First-principles data

Q: What does HSE06 on r²SCAN+rVV10 geometries give for B1 MgO with 8 substitutional Zn on the Mg sublattice per 16-formula-unit supercell (one quasi-random cell, stress-free) (remark: not checked against measurements)?
A: The energy with respect to 0.5 rock-salt MgO + 0.5 wurtzite ZnO is 127.8 meV per formula unit.